Calculated properties

Compound & Case & Method & Shortest bond from adsorbate C to surface Rh [Å] & Longest Rh-C bond length within the adsorbate [Å] & Longest C-C bond length within the adsorbate [Å] \\
\hline
Rh(C2H4)2Cp adsorbed on Rh(111) precovered with 1.9 (Cp) per nm² & 1.57 nm² cell & rev-vdW-DF2 & 2.16 & 2.29 & 1.50 \\